First-principles data

Q: What does PET-MAD-S 1.6 (machine-learned potential) give for TiHfSe$_4$ (space group Imma)?
A: The Voigt–Reuss–Hill shear modulus is 28.56 GPa, the E$_{VRH}$ is 70.51 GPa, the polycrystalline Poisson's ratio ν (Hill average) is 0.234, the v$_L$ (polycrystal) is 3.627 km s⁻¹, the transverse elastic wave velocity in the polycrystal is 2.136 km s⁻¹ and the Debye temperature from elastic wave velocities is 244.4 K.

Q: What does PET-OMat-S (machine-learned potential) give for Mg$_5$Co$_9$P$_7$ (space group P$\bar{6}$)?
A: The Voigt–Reuss–Hill shear modulus is 64.88 GPa, the E$_{VRH}$ is 170.1 GPa, the elastic modulus C$_{11}$ is 239.4 GPa, the elastic modulus C$_{12}$ is 108.4 GPa, the elastic modulus C$_{13}$ is 113.0 GPa and the elastic modulus C$_{33}$ is 206.5 GPa.

Task: estimate the EAM (force field) result for W$_4$Ti (space group R$\bar{3}$m).
Answer: Voigt–Reuss–Hill shear modulus 126.6 GPa, E$_{VRH}$ 322.9 GPa, elastic modulus C$_{11}$ 422.0 GPa, elastic modulus C$_{12}$ 159.8 GPa, elastic modulus C$_{13}$ 143.6 GPa and elastic modulus C$_{33}$ 417.2 GPa

Task: estimate the PBE result for YPbPSe (space group P4/mmm) (in the YPbPS lattice).
Answer: Voigt–Reuss–Hill shear modulus 42.22 GPa, E$_{VRH}$ 108.3 GPa, elastic modulus C$_{11}$ 147.3 GPa, elastic modulus C$_{12}$ 86.09 GPa, elastic modulus C$_{13}$ 22.31 GPa and elastic modulus C$_{33}$ 190.4 GPa

Q: What does MACE-MPA-0 (machine-learned potential) give for La2FeAlO6 (space group Fm-3m)?
A: The Voigt–Reuss–Hill shear modulus is 97.46 GPa, the E$_{VRH}$ is 243.4 GPa, the elastic modulus C$_{11}$ is 276.9 GPa, the elastic modulus C$_{12}$ is 103.8 GPa, the elastic modulus C$_{44}$ is 105.5 GPa and the polycrystalline Poisson's ratio ν (Hill average) is 0.249.

Q: What does PBE give for Pb$_2$CdSe$_3$ (space group P$\bar{3}$m1)?
A: The Voigt–Reuss–Hill shear modulus is 20.01 GPa, the E$_{VRH}$ is 53.09 GPa, the elastic modulus C$_{11}$ is 75.37 GPa, the elastic modulus C$_{12}$ is 39.44 GPa and the elastic modulus C$_{13}$ is 38.83 GPa.

Q: What does PET-OMat-S (machine-learned potential) give for Co$_6$Cu (space group P$\bar{3}$m1)?
A: The Voigt–Reuss–Hill shear modulus is 83.11 GPa, the E$_{VRH}$ is 213.5 GPa, the elastic modulus C$_{11}$ is 292.8 GPa, the elastic modulus C$_{12}$ is 123.3 GPa, the elastic modulus C$_{13}$ is 83.09 GPa and the elastic modulus C$_{33}$ is 319.9 GPa.

Task: estimate the PET-OMat-S (machine-learned potential) result for KSnF$_3$ (potassium trifluorostannate(II)) (space group Pm$\bar{3}$m).
Answer: Voigt–Reuss–Hill shear modulus 14.23 GPa, E$_{VRH}$ 38.41 GPa, elastic modulus C$_{11}$ 84.15 GPa, elastic modulus C$_{12}$ 21.85 GPa, elastic modulus C$_{44}$ 7.89 GPa and polycrystalline Poisson's ratio ν (Hill average) 0.350